Simulation summary

Within optB86b-vdW, rhombohedral Sb2Te3 (R-3m) is found to have a ΔH$_{f}$ of -0.12 eV per atom. When Sb2Te3 (R-3m) is measured, the formation enthalpy is -56.49 kJ/mol, or -0.1171 eV/atom (273 K, metal solution calorimetry).
B$_{2}$Be$_{5}$Ni (I4/mcm, tetragonal) was studied in r2SCAN, where its ΔH$_{f}$ equals 0.05 eV per atom.
Within r2SCAN+D4, AlCdCl$_{4}$ (R$\bar{3}$, rhombohedral) is found to have a ΔH$_{f}$ of -1.57 eV per atom.
Within r2SCAN, GePtZn (P4$_{2}$/mmc, tetragonal) is found to have a ΔH$_{f}$ of -0.43 eV per atom.
Bi$_{2}$CsCuTi (I$\bar{4}$m2, tetragonal) was studied in PBE, where its ΔH$_{f}$ equals -0.20 eV per atom.
Within r2SCAN+rVV10, GePb$_{2}$Se$_{3}$ (P$\bar{3}$m1, trigonal) is found to have a ΔH$_{f}$ of -0.48 eV per atom.
Within r2SCAN, KMoNbO$_{6}$ (P1, triclinic) is found to have a ΔH$_{f}$ of -2.48 eV per atom.
rock-salt yttrium(III) nitride (Fm$\bar{3}$m, cubic) was studied in PBEsol, where its ΔH$_{f}$ equals -1.85 eV per atom. Experimentally, it has a formation enthalpy of -299.2 kJ/mol (cubic, 298 K).
Bi$_{2}$O$_{5}$Rb$_{2}$ (Pbam, orthorhombic) was studied in r2SCAN, where its ΔH$_{f}$ equals -1.29 eV per atom.
Within r2SCAN+rVV10, HfI$_{6}$Rb$_{2}$ (P4/mnc, tetragonal) is found to have a ΔH$_{f}$ of -1.39 eV per atom.
Cd$_{5}$CsTl$_{4}$ (P6mm, hexagonal) was studied in r2SCAN, where its ΔH$_{f}$ equals -0.02 eV per atom.
AlNaS$_{4}$Si (I$\bar{4}$, tetragonal) was studied in LDA, where its ΔH$_{f}$ equals -1.01 eV per atom.
O$_{8}$SiZn$_{6}$ (P$\bar{4}$2m, tetragonal) was studied in HSE06, where its ΔH$_{f}$ equals -1.80 eV per atom.
Within r2SCAN, Cl$_{2}$Pt$_{2}$Se (I$\bar{4}$m2, tetragonal) is found to have a ΔH$_{f}$ of -0.53 eV per atom.
Ba$_{2}$H$_{3}$N$_{3}$Sr$_{4}$ (C2/m, monoclinic) was studied in r2SCAN+rVV10, where its ΔH$_{f}$ equals -0.77 eV per atom.
Within r2SCAN+rVV10, 2H-GeSi is found to have a ΔH$_{f}$ of 0.03 eV per atom.
HgISSc (Pmmn, orthorhombic) was studied in r2SCAN+D4, where its ΔH$_{f}$ equals -1.38 eV per atom.
Within r2SCAN, C$_{3}$Re$_{2}$Y$_{2}$ (C2/m, monoclinic) is found to have a ΔH$_{f}$ of -0.43 eV per atom.
Within r2SCAN, Ni3Be2Si4 (P-3m1) is found to have a ΔH$_{f}$ of -0.29 eV per atom.
SnS (stannous sulfide) (P2$_{1}$3, cubic) was studied in r2SCAN, where its ΔH$_{f}$ equals -0.46 eV per atom. Measurements on SnS (Pnma) find a formation enthalpy of -24.3 kcal/mol (298 K).
BaCuFSe (P4/nmm, tetragonal) was studied in r2SCAN+rVV10, where its ΔH$_{f}$ equals -2.28 eV per atom.
Within r2SCAN+rVV10, Br$_{6}$GePb$_{2}$ (P31m, trigonal) is found to have a ΔH$_{f}$ of -0.86 eV per atom.
Within r2SCAN, Li2CaP2 (I4/mmm) is found to have a ΔH$_{f}$ of -0.95 eV per atom.
GaInMg$_{2}$ (Pmma, orthorhombic) (spin polarization neglected) was studied in r2SCAN, where its ΔH$_{f}$ equals -0.12 eV per atom.
Within r2SCAN, SbP (antimony monophosphide) (Fm$\bar{3}$m, cubic) is found to have a ΔH$_{f}$ of 0.16 eV per atom.
Ca$_{2}$HgMg$_{2}$ (I4/mmm, tetragonal) was studied in r2SCAN, where its ΔH$_{f}$ equals -0.07 eV per atom.
Within r2SCAN+rVV10, CaCl$_{6}$Ra$_{2}$ (Immm, orthorhombic) is found to have a ΔH$_{f}$ of -2.86 eV per atom.
Within r2SCAN, ZnZr$_{3}$ (P4/mmm, tetragonal) (spin polarization neglected) is found to have a ΔH$_{f}$ of -0.13 eV per atom.
Within r2SCAN+rVV10, AgBa$_{3}$FO$_{4}$ (C2/m, monoclinic) is found to have a ΔH$_{f}$ of -2.25 eV per atom.
Within r2SCAN, N$_{2}$SrTa$_{2}$ (P$\bar{3}$m1, trigonal) is found to have a ΔH$_{f}$ of -0.86 eV per atom.
Within r2SCAN+rVV10, PtTiZn$_{2}$ (Fm$\bar{3}$m, cubic) is found to have a ΔH$_{f}$ of -0.52 eV per atom.
Within r2SCAN, Cl$_{3}$H$_{4}$N (R3m, rhombohedral) is found to have a ΔH$_{f}$ of -0.51 eV per atom.